Relaxed structures from a DFT study of a neutral Si atom on P's site in clean InP(110)

They can include metastable forms and reference structures, such as a clean host or a free molecule. Learned potentials proposed many of the starting structures, and made any amorphous part.

A slab (H12In54P53Si, net moment 1 μB), relaxed in r2SCAN+rVV10 with the first 24 atoms held:
120
Lattice="12.4857 0 0 0 11.7716 0 0 0 30" pbc="T T F"
H 0 1.01 6
H 4.162 1.01 6
H 8.324 1.01 6
H 0 6.896 6
H 4.162 6.896 6
H 8.324 6.896 6
H 2.081 3.589 6.261
H 6.243 3.589 6.261
H 10.405 3.589 6.261
H 2.081 9.475 6.261
H 6.243 9.475 6.261
H 10.405 9.475 6.261
In 0 0 7.429
In 4.162 0 7.429
In 8.324 0 7.429
P 2.081 4.414 7.429
P 6.243 4.414 7.429
P 10.405 4.414 7.429
In 0 5.886 7.429
In 4.162 5.886 7.429
In 8.324 5.886 7.429
P 2.081 10.3 7.429
P 6.243 10.3 7.429
P 10.405 10.3 7.429
P 0 1.382 9.542
P 4.162 1.382 9.542
P 8.324 1.383 9.541
In 2.081 2.854 9.465
In 6.242 2.854 9.465
In 10.405 2.854 9.465
P 0 7.267 9.542
P 4.162 7.267 9.542
P 8.324 7.267 9.541
In 2.081 8.74 9.466
In 6.243 8.74 9.464
In 10.405 8.74 9.464
P 2.081 4.316 11.564
P 6.242 4.316 11.565
P 10.405 4.316 11.565
In 0 5.788 11.607
In 4.162 5.787 11.606
In 8.324 5.787 11.605
P 2.081 10.202 11.565
P 6.243 10.203 11.562
P 10.405 10.203 11.562
In 0 11.673 11.606
In 4.162 11.673 11.606
In 8.324 11.674 11.604
P 0 1.379 13.675
P 4.161 1.379 13.675
P 8.324 1.381 13.673
In 2.081 2.851 13.656
In 6.242 2.851 13.657
In 10.406 2.851 13.657
P 0 7.267 13.674
P 4.162 7.267 13.674
P 8.324 7.265 13.672
In 2.081 8.738 13.658
In 6.243 8.737 13.653
In 10.405 8.737 13.653
P 2.081 4.318 15.745
P 6.24 4.317 15.747
P 10.407 4.317 15.747
In 0.002 5.791 15.747
In 4.16 5.791 15.746
In 8.324 5.786 15.742
P 6.242 10.203 15.743
P 10.405 10.202 15.743
In 0.001 11.674 15.747
In 4.161 11.674 15.747
In 8.324 11.673 15.743
P 2.081 10.201 15.751
P 0.003 1.383 17.818
P 4.159 1.383 17.818
P 8.324 1.393 17.806
In 2.081 2.86 17.844
In 6.239 2.857 17.844
In 10.409 2.857 17.844
P 0.001 7.267 17.821
P 4.161 7.267 17.821
P 8.324 7.269 17.81
In 2.081 8.742 17.85
In 6.241 8.74 17.837
In 10.406 8.74 17.837
P 2.081 4.297 19.95
P 6.243 4.303 19.945
P 10.405 4.303 19.945
In 0.004 5.781 19.882
In 4.158 5.78 19.882
In 8.324 5.786 19.868
P 6.246 10.205 19.922
P 10.402 10.205 19.922
In 0.007 11.675 19.881
In 4.154 11.675 19.881
In 8.324 11.688 19.865
P 2.081 10.177 19.958
P 0.008 1.392 21.973
P 4.154 1.392 21.973
P 8.324 1.388 21.966
P 4.185 7.279 21.964
P 8.324 7.287 21.951
P 12.462 7.279 21.965
In 2.081 2.889 22.13
In 6.239 2.86 22.09
In 10.408 2.86 22.089
In 2.081 8.724 22.109
In 6.248 8.771 22.06
In 10.399 8.771 22.06
In 8.324 5.404 23.609
In 4.164 11.266 23.627
In 8.324 11.273 23.634
In 12.484 11.266 23.627
In 4.323 5.476 23.727
In 12.325 5.475 23.727
P 6.313 4.126 24.326
P 10.335 4.126 24.326
Si 2.082 4.412 24.263
P 2.081 10.038 24.311
P 6.245 10.03 24.295
P 10.403 10.03 24.295

A slab (H12In54P53Si, net moment 1 μB), relaxed in r2SCAN+rVV10 with the first 24 atoms held:
120
Lattice="12.4857 0 0 0 11.7716 0 0 0 30" pbc="T T F"
H 0 1.01 6
H 4.162 1.01 6
H 8.324 1.01 6
H 0 6.896 6
H 4.162 6.896 6
H 8.324 6.896 6
H 2.081 3.589 6.261
H 6.243 3.589 6.261
H 10.405 3.589 6.261
H 2.081 9.475 6.261
H 6.243 9.475 6.261
H 10.405 9.475 6.261
In 0 0 7.429
In 4.162 0 7.429
In 8.324 0 7.429
P 2.081 4.414 7.429
P 6.243 4.414 7.429
P 10.405 4.414 7.429
In 0 5.886 7.429
In 4.162 5.886 7.429
In 8.324 5.886 7.429
P 2.081 10.3 7.429
P 6.243 10.3 7.429
P 10.405 10.3 7.429
P 0 1.382 9.541
P 4.162 1.381 9.542
P 8.324 1.382 9.541
In 2.081 2.854 9.464
In 6.242 2.854 9.464
In 10.405 2.855 9.466
P 0 7.268 9.541
P 4.162 7.269 9.541
P 8.324 7.268 9.541
In 2.081 8.741 9.467
In 6.243 8.741 9.467
In 10.405 8.74 9.464
P 2.082 4.317 11.561
P 6.242 4.317 11.561
P 10.405 4.317 11.564
In 0.001 5.788 11.607
In 4.162 5.789 11.605
In 8.323 5.788 11.607
P 2.081 10.203 11.567
P 6.243 10.203 11.568
P 10.405 10.203 11.562
In 0 11.674 11.605
In 4.162 11.674 11.608
In 8.324 11.674 11.605
P 0 1.381 13.671
P 4.162 1.38 13.676
P 8.324 1.382 13.672
In 2.081 2.852 13.652
In 6.243 2.853 13.652
In 10.405 2.854 13.658
P 0.002 7.267 13.673
P 4.162 7.269 13.672
P 8.322 7.267 13.673
In 2.082 8.74 13.663
In 6.242 8.74 13.663
In 10.405 8.734 13.652
P 2.083 4.321 15.738
P 6.241 4.321 15.739
P 10.405 4.33 15.743
In 4.162 5.797 15.75
P 10.405 10.199 15.74
In 4.162 11.673 15.749
In 8.326 11.671 15.741
In 12.483 11.671 15.74
In 0.004 5.797 15.75
In 8.32 5.797 15.75
P 2.082 10.201 15.757
P 6.242 10.201 15.758
P 4.162 1.379 17.82
P 8.334 1.388 17.8
P 12.475 1.389 17.8
In 2.077 2.848 17.825
In 6.247 2.848 17.825
In 10.405 2.875 17.841
P 0.005 7.285 17.817
P 4.162 7.265 17.825
P 8.32 7.285 17.817
In 10.405 8.75 17.844
In 2.091 8.753 17.871
In 6.233 8.752 17.872
P 2.077 4.307 19.902
P 6.248 4.306 19.902
P 10.405 4.337 19.932
In 0.012 5.811 19.882
In 4.162 5.792 19.92
In 8.312 5.811 19.882
P 10.405 10.205 19.937
In -0.001 11.689 19.866
In 4.162 11.673 19.891
In 8.325 11.688 19.867
P 2.07 10.203 19.972
P 6.253 10.201 19.973
P 4.163 1.406 21.973
P 8.331 1.411 21.951
P 12.481 1.411 21.951
In 2.079 2.878 22.041
In 6.248 2.877 22.042
Si 4.162 7.339 21.971
P 8.338 7.31 21.973
P 12.473 7.311 21.972
In 10.406 2.885 22.062
In 10.405 8.786 22.096
In 2.068 8.778 22.169
In 6.257 8.777 22.173
In 8.372 5.421 23.624
In 12.444 5.422 23.623
In 4.169 5.41 23.67
In 4.163 11.306 23.67
In 8.331 11.333 23.658
In 12.481 11.332 23.658
P 2.057 4.191 24.247
P 6.276 4.187 24.25
P 10.408 4.141 24.307
P 10.406 10.077 24.305
P 2.057 10.125 24.365
P 6.269 10.126 24.366

A slab (H12In54P53Si, net moment 1 μB), relaxed in r2SCAN+rVV10 with the first 24 atoms held:
120
Lattice="12.4857 0 0 0 11.7716 0 0 0 30" pbc="T T F"
H 0 1.01 6
H 4.162 1.01 6
H 8.324 1.01 6
H 0 6.896 6
H 4.162 6.896 6
H 8.324 6.896 6
H 2.081 3.589 6.261
H 6.243 3.589 6.261
H 10.405 3.589 6.261
H 2.081 9.475 6.261
H 6.243 9.475 6.261
H 10.405 9.475 6.261
In 0 0 7.429
In 4.162 0 7.429
In 8.324 0 7.429
P 2.081 4.414 7.429
P 6.243 4.414 7.429
P 10.405 4.414 7.429
In 0 5.886 7.429
In 4.162 5.886 7.429
In 8.324 5.886 7.429
P 2.081 10.3 7.429
P 6.243 10.3 7.429
P 10.405 10.3 7.429
P 0 1.382 9.54
P 4.162 1.382 9.54
P 8.324 1.382 9.541
In 2.081 2.854 9.464
In 6.242 2.854 9.466
In 10.405 2.854 9.466
P 0 7.268 9.542
P 4.162 7.268 9.542
P 8.324 7.268 9.541
In 2.081 8.741 9.466
In 6.243 8.741 9.466
In 10.404 8.741 9.466
P 2.081 4.32 11.559
P 6.241 4.318 11.563
P 10.406 4.318 11.563
In 0.001 5.79 11.609
In 4.161 5.79 11.609
In 8.324 5.785 11.604
P 2.081 10.204 11.565
P 6.243 10.203 11.564
P 10.404 10.203 11.564
In -0.001 11.675 11.606
In 4.163 11.675 11.606
In 8.324 11.676 11.609
P 0.001 1.384 13.67
P 4.161 1.384 13.67
P 8.324 1.391 13.671
In 2.081 2.858 13.655
In 6.24 2.86 13.661
In 10.408 2.86 13.661
P 0.001 7.267 13.679
P 4.161 7.267 13.679
P 8.324 7.262 13.67
In 2.081 8.738 13.657
In 6.246 8.733 13.654
In 10.402 8.733 13.654
P 2.081 4.314 15.746
P 6.24 4.33 15.749
P 10.407 4.33 15.749
P 2.081 10.204 15.745
P 6.252 10.206 15.737
P 10.395 10.206 15.737
In 4.169 11.669 15.735
In 8.324 11.691 15.746
In 12.479 11.669 15.735
In 0.008 5.797 15.763
In 4.153 5.797 15.763
In 8.324 5.799 15.753
P 4.168 1.381 17.789
P 8.324 1.41 17.809
P 12.48 1.382 17.789
In 6.233 2.875 17.849
In 10.414 2.875 17.849
P 4.172 7.29 17.828
P 8.324 7.294 17.817
P 12.476 7.29 17.828
In 2.081 8.749 17.849
In 6.245 8.768 17.847
In 10.402 8.768 17.847
In 2.081 2.859 17.874
Si 2.081 4.343 19.944
P 6.261 4.342 19.936
P 10.386 4.342 19.936
In 4.17 5.809 19.91
In 8.324 5.822 19.88
In 12.478 5.809 19.91
P 2.081 10.215 19.939
P 6.247 10.221 19.946
P 10.401 10.221 19.946
In 0.003 11.701 19.863
In 4.16 11.701 19.863
In 8.324 11.708 19.871
P 4.164 1.418 21.964
P 8.324 1.431 21.96
P 12.484 1.418 21.964
P 4.187 7.346 21.979
P 8.324 7.311 21.98
P 12.46 7.346 21.979
In 2.081 2.882 22.142
In 6.241 2.903 22.071
In 10.407 2.903 22.071
In 2.081 8.783 22.089
In 6.263 8.808 22.11
In 10.385 8.808 22.11
In 8.324 5.416 23.639
In 4.193 5.455 23.631
In 12.455 5.455 23.631
In 4.169 11.31 23.643
In 12.479 11.31 23.643
In 8.324 11.349 23.654
P 6.242 4.178 24.301
P 10.405 4.178 24.301
P 2.081 4.256 24.295
P 2.081 10.09 24.302
P 6.258 10.103 24.325
P 10.39 10.103 24.325

A slab (H12In54P53Si, net moment 1 μB), relaxed in r2SCAN+rVV10 with the first 24 atoms held:
120
Lattice="12.4857 0 0 0 11.7716 0 0 0 30" pbc="T T F"
H 0 1.01 6
H 4.162 1.01 6
H 8.324 1.01 6
H 0 6.896 6
H 4.162 6.896 6
H 8.324 6.896 6
H 2.081 3.589 6.261
H 6.243 3.589 6.261
H 10.405 3.589 6.261
H 2.081 9.475 6.261
H 6.243 9.475 6.261
H 10.405 9.475 6.261
In 0 0 7.429
In 4.162 0 7.429
In 8.324 0 7.429
P 2.081 4.414 7.429
P 6.243 4.414 7.429
P 10.405 4.414 7.429
In 0 5.886 7.429
In 4.162 5.886 7.429
In 8.324 5.886 7.429
P 2.081 10.3 7.429
P 6.243 10.3 7.429
P 10.405 10.3 7.429
P 4.162 1.382 9.542
P 8.325 1.382 9.542
P 12.484 1.382 9.542
In 2.08 2.855 9.466
In 6.244 2.855 9.466
In 10.405 2.857 9.469
P 0.001 7.268 9.542
P 4.162 7.272 9.533
P 8.323 7.268 9.542
In 2.081 8.743 9.469
In 6.243 8.743 9.469
In 10.405 8.738 9.465
P 2.081 4.318 11.561
P 6.243 4.318 11.561
P 10.405 4.327 11.564
In 0.004 5.796 11.614
In 4.162 5.793 11.595
In 8.32 5.796 11.614
P 2.081 10.204 11.569
P 6.243 10.204 11.569
P 10.405 10.198 11.565
In 4.162 11.676 11.609
In 8.327 11.672 11.606
In 12.482 11.672 11.606
P 4.162 1.382 13.676
P 8.333 1.385 13.667
P 12.476 1.385 13.667
In 2.076 2.85 13.653
In 6.248 2.85 13.653
In 10.405 2.869 13.661
P 0.004 7.276 13.682
P 4.162 7.262 13.655
P 8.32 7.276 13.682
In 2.09 8.746 13.674
In 6.234 8.746 13.674
In 10.405 8.744 13.667
P 2.081 4.315 15.73
P 6.243 4.315 15.73
P 10.405 4.336 15.75
In 0.012 5.802 15.759
In 4.162 5.815 15.764
In 8.312 5.802 15.759
P 2.07 10.223 15.759
P 6.254 10.223 15.759
P 10.405 10.221 15.753
In 4.162 11.683 15.758
In 8.327 11.7 15.751
In 12.483 11.7 15.751
P 0.002 1.412 17.823
P 4.162 1.406 17.823
P 8.323 1.412 17.823
Si 4.162 7.285 17.823
P 8.335 7.297 17.822
P 12.475 7.297 17.822
In 2.087 2.893 17.851
In 6.237 2.893 17.851
In 10.405 2.887 17.853
In 2.085 8.757 17.874
In 6.239 8.757 17.874
In 10.405 8.765 17.854
In 0.006 5.816 19.881
In 4.162 5.835 19.92
In 8.318 5.816 19.881
P 10.405 10.225 19.947
In 4.162 11.7 19.888
In 8.331 11.721 19.897
In 12.479 11.721 19.897
P 2.082 4.324 19.965
P 6.243 4.324 19.965
P 10.405 4.334 19.953
P 2.064 10.238 19.959
P 6.26 10.238 19.959
P 4.162 1.425 21.982
P 8.335 1.426 21.994
P 12.475 1.426 21.994
P 0.005 7.314 21.972
P 4.162 7.313 22.027
P 8.319 7.314 21.972
In 2.076 2.891 22.113
In 6.248 2.891 22.113
In 10.405 2.911 22.11
In 2.083 8.794 22.102
In 6.241 8.794 22.102
In 10.405 8.782 22.092
In 8.327 5.437 23.648
In 12.483 5.437 23.648
In 4.162 5.427 23.682
In 0 11.307 23.657
In 4.162 11.314 23.656
In 8.324 11.307 23.657
P 2.072 4.194 24.319
P 6.252 4.194 24.319
P 10.405 4.204 24.324
P 2.081 10.08 24.325
P 6.243 10.08 24.325
P 10.405 10.067 24.311

A slab (H12In54P53Si, net moment 1 μB), relaxed in r2SCAN+rVV10 with the first 24 atoms held:
120
Lattice="12.4857 0 0 0 11.7716 0 0 0 30" pbc="T T F"
H 0 1.01 6
H 4.162 1.01 6
H 8.324 1.01 6
H 0 6.896 6
H 4.162 6.896 6
H 8.324 6.896 6
H 2.081 3.589 6.261
H 6.243 3.589 6.261
H 10.405 3.589 6.261
H 2.081 9.475 6.261
H 6.243 9.475 6.261
H 10.405 9.475 6.261
In 0 0 7.429
In 4.162 0 7.429
In 8.324 0 7.429
P 2.081 4.414 7.429
P 6.243 4.414 7.429
P 10.405 4.414 7.429
In 0 5.886 7.429
In 4.162 5.886 7.429
In 8.324 5.886 7.429
P 2.081 10.3 7.429
P 6.243 10.3 7.429
P 10.405 10.3 7.429
P 4.162 1.381 9.542
P 8.332 1.384 9.538
P 12.478 1.384 9.538
In 2.076 2.852 9.463
In 6.247 2.851 9.463
In 10.405 2.867 9.472
P 0.002 7.272 9.543
P 4.162 7.262 9.531
P 8.322 7.272 9.543
In 2.088 8.746 9.476
In 6.236 8.746 9.476
In 10.405 8.744 9.47
P 2.081 4.313 11.55
P 6.243 4.313 11.55
P 10.405 4.333 11.569
In 0.011 5.799 11.615
In 4.162 5.811 11.627
In 8.312 5.799 11.615
P 2.069 10.219 11.573
P 6.254 10.218 11.573
P 10.405 10.215 11.57
In 4.162 11.677 11.614
In 8.327 11.693 11.612
In 12.482 11.694 11.612
P 0.001 1.402 13.683
P 4.162 1.396 13.68
P 8.323 1.402 13.683
In 2.087 2.881 13.662
In 6.237 2.881 13.662
In 10.405 2.875 13.664
Si 4.162 7.278 13.684
P 8.336 7.287 13.681
P 12.474 7.287 13.681
In 2.082 8.749 13.681
In 6.242 8.748 13.681
In 10.405 8.756 13.666
P 2.083 4.33 15.77
P 6.241 4.33 15.77
P 10.405 4.341 15.758
In 0.007 5.811 15.751
In 4.162 5.833 15.783
In 8.317 5.811 15.751
P 2.065 10.242 15.765
P 6.259 10.242 15.765
P 10.405 10.231 15.756
In 4.162 11.694 15.756
In 8.33 11.715 15.768
In 12.479 11.715 15.768
P 4.162 1.411 17.83
P 8.333 1.418 17.842
P 12.477 1.418 17.842
P 0.004 7.298 17.825
P 8.32 7.298 17.825
In 2.08 2.883 17.869
In 6.244 2.883 17.869
In 10.405 2.901 17.866
P 4.162 7.296 17.87
In 2.085 8.777 17.857
In 6.239 8.777 17.857
In 10.405 8.769 17.852
In 0.003 5.827 19.892
In 4.162 5.825 19.927
In 8.321 5.827 19.892
In -0.001 11.704 19.899
In 4.162 11.706 19.894
In 8.325 11.704 19.899
P 2.081 4.338 19.965
P 6.243 4.338 19.965
P 10.405 4.347 19.964
P 2.08 10.222 19.963
P 6.244 10.222 19.963
P 10.405 10.217 19.955
P 4.162 1.426 21.987
P 8.326 1.424 21.989
P 12.484 1.424 21.989
P 0.002 7.311 21.989
P 4.162 7.311 22.02
P 8.321 7.311 21.989
In 2.08 2.897 22.111
In 6.244 2.897 22.111
In 10.405 2.901 22.106
In 2.082 8.788 22.114
In 6.242 8.788 22.114
In 10.405 8.782 22.106
In -0.001 5.424 23.657
In 4.162 5.418 23.678
In 8.325 5.424 23.657
In -0.001 11.312 23.66
In 4.162 11.314 23.66
In 8.325 11.312 23.66
P 2.076 4.184 24.329
P 6.248 4.184 24.329
P 10.405 4.188 24.324
P 2.081 10.081 24.33
P 6.243 10.081 24.33
P 10.405 10.073 24.322
